Computed values

At the DFT-r2SCAN level, the lithium europium phosphide Li6Eu2P5 in I4/mmm shows an ε′(633 nm) of 8.0 and a dielectric loss factor ε″ at 633 nm wavelength of 3.4. According to DFT-r2SCAN, the tantalum beryllium phosphide Ta2BeP in P21/m has an ε′(633 nm) of 3.2 and a dielectric loss factor ε″ at 633 nm wavelength of 20.